Simulation summary

formula	space group	system	method	remark	result
copper (Cu)	Fm$\bar{3}$m	Ru-Ti complex formed by replacing two Cu atoms with one Ru and one Ti, 108-site supercell, 2.34 Å apart, on lattice sites 2.53 Å apart, sharing 4 host neighbours	PBEsol on rescaled r2SCAN geometries	the same calculation in r2SCAN missed its lab check on indium's pairs in Cu and Ag; the interaction reaches far, so further shells and periodic images may matter	E$_{b}$ (positive if bound) 0.762 eV
Mo	Im-3m	Al-H pair (Al on Mo's site and interstitial H), 108-site supercell	RPBE on rescaled r2SCAN geometries	not checked against measurements	binding energy of the lowest-energy configuration found (positive = attractive) 0.095 eV